Q: What does r²SCAN give for an Y dopant on a Ca site in CaSi₂ in C2/m, no. 12 (1/12 substitution)?
A: The density of states within about 0.4 eV of the Fermi level is 0.274 states/eV per atom.

Q: What does rev-vdW-DF2 give for a Nb dopant on a Zr site in WZrSeTe₃ in P3m1, no. 156 (1/4 substitution)?
A: The density of states within about 0.4 eV of the Fermi level is 0.499 states/eV per atom.

Task: estimate the PBE result for a Ga dopant on a Si site (next to 3 Co, 1 Ni and 6 Si) in TiCoNiSi₆ in P3m1, no. 156 (dopant: Ga, 4.17%).
Answer: density of states within about 0.4 eV of the Fermi level 0.317 states/eV per atom

Task: estimate the revPBE+D3(BJ) result for a Cd dopant on a Hg site (1-fold site) in Hg₂Ga₂Se₃Te in P3m1, no. 156 (dopant: Cd, 25%).
Answer: density of states within about 0.4 eV of the Fermi level 0.438 states/eV per atom

Q: What does LDA give for a neutral Ge vacancy (next to 6 Fe and 3 Hf) in HfFeGe in P31m, no. 157 (simulation box of 27 atoms)?
A: The density of states within about 0.4 eV of the Fermi level is 0.749 states/eV per atom, the spin polarisation near the Fermi level is -16.16 %, the net spin moment of the cell is 3.18 μB and the largest spin moment on one atom is 1.090 μB.

Task: estimate the PBE result for Na₈Cu₄Ti₄S₁₅Cl in P6̄m2, no. 187.
Answer: density of states within about 0.4 eV of the Fermi level 0.491 states/eV per atom

Q: What does rev-vdW-DF2 give for a 2D sheet of Y₂C₂IBr?
A: The density of states within about 0.4 eV of the Fermi level is 0.255 states/eV per atom.

Q: What does PBEsol give for As substituting for Si (site 4 of 9) in GeSi9C4 in Cm (1 in 18) (remark: doubtful: it relaxed to a cell whose proportions differ from the given one's by over 8%)?
A: The density of states within about 0.4 eV of the Fermi level is 0.153 states/eV per atom.

Q: What does WC give for Li in Im-3m?
A: The density of states within about 0.4 eV of the Fermi level is 0.476 states/eV per atom.

Task: estimate the LDA result for a neutral Ta vacancy in TaWCo3Cu in R3m (24-atom cell).
Answer: density of states within about 0.4 eV of the Fermi level 1.264 states/eV per atom

Q: What does r2SCAN+D3(BJ) give for a N dopant on a S site (site 1 of 4) in TaMo₃S₈ in P6̄m2, no. 187 (dopant: N, 12.5%)?
A: The density of states within about 0.4 eV of the Fermi level is 0.060 states/eV per atom.

Q: What does LDA (VWN) give for a Pd dopant on a Ni site (next to 4 Co, 4 Fe and 4 Ni) in Fe₂Co₃Ni₃ in P4̄m2, no. 115 (dopant: Pd, 16.7%)?
A: The density of states within about 0.4 eV of the Fermi level is 0.964 states/eV per atom, the spin polarisation near the Fermi level is -47.87 %, the net spin moment of the cell is 23.88 μB and the largest spin moment on one atom is 2.796 μB.